According to r2SCAN, Al3CuLa3Si2 (P-62m, hexagonal) has a DOS within ~0.4 eV of E_F of 0.441 states/eV per atom.

According to TM, Zn4CuNiSe8 (F-43m) has a DOS within ~0.4 eV of E_F of 0.769 states/eV per atom.